| Compound | Space group | System | Functional | Remark | Result |
|---|---|---|---|---|---|
| single O2 molecule in an interstitial position in amorphous 1:5 In-Zn oxide | - | mean over sites beside voids | DFT-HSE06 | a learned potential made the glass; not checked against measurements, and a related check on crystals missed; the sites that gave a value needn't be typical | effective correlation energy U_eff 0.65 eV |
| PH3 adsorption complex on clean Ti(0001) | - | coverage 0.84 per nm², reacted: split into P (on Ti) and 3 × H (on Ti), 3 P-H bonds opened | rev-vdW-DF2 | the program warned about an electronic state | shortest interfacial P-Ti bond, adsorbate P to substrate Ti 2.38 angstrom |
| single gas-phase pair of neutral Na and As atoms | - | lowest-energy electronic solution found, vs. two non-interacting atoms | scalar-relativistic CCSD(T) | not checked against measurements | E_int at R = 1.1 Å 38.12 eV; E_int at R = 1.2 Å 25.75 eV; E_int at R = 1.3 Å 17.92 eV; E_int at R = 1.4 Å 12.75 eV; E_int at R = 1.5 Å 9.211 eV; E_int at R = 1.6 Å 6.719 eV |
| gas-phase CoCl2(PH3) fragmenting into CoCl(PH3) and atomic chlorine | - | - | CCSD(T)//ωB97X-D3(BJ) | not checked against measurements | bond dissociation energy (BDE) at 0 K 3.44 eV |
| C | #227 | N substituting for C at the 30° Shockley partial, Burgers vector 1/6⟨112⟩, line along ⟨110⟩, glide plane (111), core structure: glide set, with its core atoms paired along the line, one defect per 10.1 Å of line | DFT-r2SCAN | this method missed its lab check in Si | segregation energy to the dislocation with EF at VBM + 0.07 eV, sign chosen so that positive means attraction 0.75 eV; segregation energy to the dislocation with EF at VBM + 4.16 eV, sign chosen so that positive means attraction 4.07 eV |
| ScAl | #221 | aluminum-on-scandium-site plus scandium monovacancy pair | RPBE | not checked against measurements | binding energy Eb (Sc vacancy and Al on Sc's site, positive if bound) 0.22 eV |
| oxidative addition reaction Mo(CO)5 + HCl → MoHCl(CO)5 in the gas phase | - | - | ωB97X-D3(BJ) | - | Hirshfeld charge of the molybdenum atom in the product 0.26 e |
| the aqueous cleavage of the Zr-N bond of Zr(OH)3-NH2 (a cluster model of the oxidised surface of a nitride of Zr) by OH⁻ | - | 3 further explicit waters, etchant at 1 mol/L, hydrolysis | ωB97M-V/SMD//B3LYP-D4 | this method missed its lab check; the change with temperature is unreliable; the metal has fewer neighbors than in many solids, so may react far more easily than its film; the metal may hold too few waters; ωB97M-V's barriers on metals are below measured ones | Gibbs free energy of activation ΔG‡ at 80 °C for the greatest climb from the reactants or any previously reached minimum 41.0 kJ/mol; decadic logarithm of the Eyring–Polanyi rate per bond in s⁻¹ at 80 °C with etchant at 1 mol dm⁻³ 6.8 |
| I-covered Cu(111) at a coverage of 13.7 I atoms/nm², starting from the clean surface | - | removal of one surface atom as Cu(g), surface unit cell of 0.66 nm² | rev-vdW-DF2//r2SCAN+rVV10 | not checked against measurements; a rebuilt layer, which a real surface needn't reach; an upper bound; r2SCAN+rVV10's magnetism here may be an artefact | E_removal (easiest site found, any ligands from the surface) 3.94 eV |
| dissociative electron attachment to gas-phase SiF2(NH2)2 yielding F⁻ and SiF(NH2)2 | - | - | CCSD(T)//ωB97X-D3(BJ) | not checked against measurements | thermochemical threshold Eth(0 K) 3.78 eV |
| an O vacancy in amorphous In-Ga oxide (In:Ga = 2:1) | - | 180-atom sample no. 8 | DFT-HSE06 | a learned potential made the glass; not checked against measurements; the highest saddle's energy is only estimated | long-range migration barrier from the lowest-energy site, charge state +2 1.27 eV |
| gas-phase reaction BF3 + NH3 → BF2(NH2) + HF | - | - | transition-state theory on r2SCAN-D4//PBE0-D3(BJ) | not checked against measurements; the barrier from the reactants' complex may be much higher | log10(k′/s⁻¹), with k′ the pseudo-first-order rate constant at 100 Pa co-reactant and 200 °C -3.0; log10(k′/s⁻¹), with k′ the pseudo-first-order rate constant at 100 Pa co-reactant and 300 °C -2.0; log10(k′/s⁻¹), with k′ the pseudo-first-order rate constant at 100 Pa co-reactant and 400 °C -1.2 |
| MoOI2* → MoOI* + I* on the Si-terminated tetragonal MoSi2(112) surface | - | - | harmonic transition-state theory on r2SCAN+rVV10//rev-vdW-DF2 | the same calculation in rev-vdW-DF2 missed its lab check on barriers; the surface itself rearranges; no saddle, as the path falls straight to the products | log10 kf(200 °C) in s⁻¹ 12.8; log10 kf(300 °C) in s⁻¹ 12.8; log10 kf(400 °C) in s⁻¹ 12.7; log10(k_rev/s⁻¹) at 300 °C, per site at unit coverages 9.1 |
| Ga | #63 | monocrystalline with (101) top facet, current flow along [10-1], zero surface specularity | r2SCAN + a Boltzmann size-effect model | the lattice has imaginary phonons at 295 K in one or more functionals | thin-film resistivity at 295 K and 5 nm thickness 17.5 μΩ·cm; thin-film resistivity at 295 K and 10 nm thickness 13.4 μΩ·cm; thin-film resistivity at 295 K and 20 nm thickness 11.3 μΩ·cm |
| gas-phase reaction Al(CH3CH(CH2)CH3)2Cp → AlCp + CH3CH(CH3)CH2CH2CH(CH3)CH3 | - | - | PBE0-D3(BJ) | not checked against measurements | reaction enthalpy at 298 K 32.6 kJ/mol; reaction entropy at 298 K and 1 bar 143 J/(mol K) |
| amorphous SiO2 of ordinary density, built by bond switching | - | one H2O molecule, at one cell's lowest site, centred 2.32 Å from the nearest atom of the undisturbed glass, closest contact H to O 1.85 Å, at rest | r2SCAN+rVV10 | the glass is a bond-switching model | 7th highest harmonic vibrational wavenumber of the guest in the rigid glass 330 1/cm; 8th highest harmonic vibrational wavenumber of the guest in the rigid glass 270 1/cm; 9th highest harmonic vibrational wavenumber of the guest in the rigid glass 220 1/cm |
| near-interfacial V_O in an amorphous Al2O3/InGaZn4O7 bilayer, both layers amorphous | - | distance to interface 2 = 6.7 Å, in a-InGaZn4O7, nearest neighbors 1 × Ga, 1 × In, 1 × Zn | DFT-HSE06 | one site in one model; a metastable level; the glass itself may hold the carrier; this method missed its lab check | +1/0 CTL referenced to the VBM of amorphous InGaZn4O7 1.56 eV; separation between the amorphous InGaZn4O7 conduction-band edge and the +1/0 trap level, EC − Et 0.91 eV; +1/0 CTL referenced to the VBM of amorphous Al2O3 1.85 eV; separation between the amorphous Al2O3 conduction-band edge and the +1/0 trap level, EC − Et 3.59 eV |
| the aqueous oxidation of the Si-Ge bond of Si(GeH3)F2-GeH3 (a cluster model of SiGe) by H2O2 | - | 3 further explicit waters, etchant at 1 mol/L, multistep oxidation | PBE0-D3(BJ)/SMD//B3LYP-D4 | this method missed its lab check; ωB97M-V's barriers for Ge and SiGe are far above those from measured etch rates | Gibbs free energy of activation ΔG‡ at 25 °C for the greatest climb from the reactants or any previously reached minimum 59.1 kJ/mol; decadic logarithm of the Eyring–Polanyi rate per bond in s⁻¹ at 25 °C with etchant at 1 mol dm⁻³ 2.4 |
| gas-phase reaction WOF4 + SiH4 → W(O)HF3 + SiH3F | - | - | ωB97M-V//PBE0-D3(BJ) | not checked against measurements | HTS − ΣH(separated reactants) at 298 K, one step 98.2 kJ/mol; single-step activation free energy from separated reactants at 298 K and 1 bar 139 kJ/mol; single-step activation free energy from separated reactants at 500 K and 1 bar 167 kJ/mol; single-step activation free energy from separated reactants at 700 K and 1 bar 196 kJ/mol |
| ε-ZrH2 | #139 | - | rev-vdW-DF2 | not checked against measurements | free energy of formation at 200 °C from solid zirconium and H2 gas at 1 bar, with harmonic phonons -0.350 eV per atom; free energy of formation at 300 °C from solid zirconium and H2 gas at 1 bar, with harmonic phonons -0.300 eV per atom; free energy of formation at 400 °C from solid zirconium and H2 gas at 1 bar, with harmonic phonons -0.250 eV per atom |
| H-passivated Si(100)-2×1 with each dimer atom bonded to one H | - | reaction MoO2Cl2 → MoOCl2* + O*, 1.18 nm² surface unit cell | r2SCAN+rVV10 | not checked against measurements; the path was followed in a higher electronic state | adsorbed-product state energy with respect to the isolated reactants (with annealing of the surface) -1.03 eV |
| Zr2Al3 | Fdd2 | r2SCAN structure, axes c < a < b | r2SCAN + Boltzmann transport with a constant mean free path | this method missed its lab check; so anisotropic that a polycrystal's value can lie far from the mean | 295 K ordinary Hall coeff. (low field, B along a, − for electrons, + for holes) 4.72 ×10⁻¹⁰ m³/C; ordinary RH (B ∥ b, B → 0, 295 K) 2.55 ×10⁻¹⁰ m³/C; weak-field ordinary Hall constant at 295 K for a c-axis field (positive if hole-like) 6.70 ×10⁻¹⁰ m³/C; direction-averaged initial slope dρ_H/dB of the ordinary Hall resistivity at 295 K (negative if electron-like) 4.66 ×10⁻¹⁰ m³/C |
| a-Ta2O5 slab with 4.7 surface OH per nm² | - | reaction O-H* + Ru(EtCp)2 → O-Ru(EtCp)* + EtCpH (Ru(EtCp)2 = bis(ethylcyclopentadienyl)ruthenium) at a full inhibitor layer of ethanol (bound by EtOH + OH* → C2H5O* + H2O; 4.7 per nm²), less one molecule per cell,, supercell area 1.27 nm², p_gas = 10 Pa | transition-state theory on optB88-vdW//r2SCAN+rVV10 | not checked against measurements; from a constrained structure, not a true saddle; one patch of a glass that a learned potential made; the slab has a lower form; with estimated vibrations | lg(r_net / s⁻¹) per site, competing pathways excluded, T = 150 °C -10.1; lg(r_net / s⁻¹) per site, competing pathways excluded, T = 250 °C -8.6; lg(r_net / s⁻¹) per site, competing pathways excluded, T = 350 °C -7.6 |
| the gas-phase reaction Al(N(CH3)2)2(dmap) → Al(CH3N(CH2)CH2CH(CH3)O)(N(CH3)2) + HN(CH3)2 | - | dmap: 1-dimethylamino-2-propoxide | transition-state theory on r2SCAN-D4//PBE0-D3(BJ) with Lindemann falloff | the same calculation in ωB97M-V missed its lab check on main-group rates; the saddle lies below the separated products | log10(k/s⁻¹) at 300 °C and 100 Pa N2 -1.8 |